Relaxed structures from a DFT study of the recoil ejection of Cl from the surface of initially bare Mo(110), then modified (added Cl: 7.2 per nm²)

They can include metastable forms, forms that only their symmetry keeps from distorting, and reference structures, such as a clean host or a free molecule. Many lattices were held, and may come from another functional. Learned potentials proposed many of the starting structures, and made any amorphous part.

A slab (6 Cl and 60 Mo atoms), relaxed in r2SCAN with the first 24 atoms held:
66
Lattice="10.4275 0 0 -3.7918 8.0437 0 0 0 24.8" pbc="T T F"
Mo 1.422 0.67 2
Mo 6.636 0.67 2
Mo -0.948 2.011 2
Mo 4.266 2.011 2
Mo 1.896 3.352 2
Mo 7.11 3.352 2
Mo -0.474 4.692 2
Mo 4.74 4.692 2
Mo -2.844 6.033 2
Mo 2.37 6.033 2
Mo 0 7.373 2
Mo 5.214 7.373 2
Mo 0 0 4.223
Mo 5.214 0 4.223
Mo 2.844 1.341 4.223
Mo 8.058 1.341 4.223
Mo 0.474 2.681 4.223
Mo 5.688 2.681 4.223
Mo -1.896 4.022 4.223
Mo 3.318 4.022 4.223
Mo 0.948 5.363 4.223
Mo 6.162 5.363 4.223
Mo -1.422 6.703 4.223
Mo 3.792 6.703 4.223
Mo 1.423 0.671 6.439
Mo 4.265 2.009 6.431
Mo 7.112 3.354 6.436
Mo -0.473 4.693 6.439
Mo 2.369 6.031 6.431
Mo 5.216 7.376 6.436
Mo 6.635 0.676 6.459
Mo 9.481 2.001 6.468
Mo 1.894 3.356 6.456
Mo 4.739 4.698 6.459
Mo 7.585 6.023 6.468
Mo -0.002 7.378 6.456
Mo 3.33 3.995 8.644
Mo 1.434 8.017 8.644
Mo 2.843 1.335 8.694
Mo 8.054 1.345 8.674
Mo 0.468 2.686 8.678
Mo 5.694 2.68 8.696
Mo -1.889 4.013 8.72
Mo 0.947 5.357 8.694
Mo 6.158 5.367 8.674
Mo -1.428 6.708 8.678
Mo 3.798 6.701 8.696
Mo -3.785 8.035 8.72
Mo 2.395 5.985 10.75
Mo 1.401 0.707 10.774
Mo 4.291 1.963 10.75
Mo 7.096 3.389 10.782
Mo -0.494 4.729 10.774
Mo 5.2 7.411 10.783
Mo 6.61 0.649 10.894
Mo -0.906 1.93 10.908
Mo 1.926 3.359 10.899
Mo 4.714 4.671 10.894
Mo -2.802 5.952 10.908
Mo 0.03 7.381 10.899
Cl 7.625 2.053 12.793
Cl 3.708 3.193 12.812
Cl 0.202 3.471 12.791
Cl 5.729 6.075 12.793
Cl 1.812 7.215 12.812
Cl -1.694 7.493 12.791
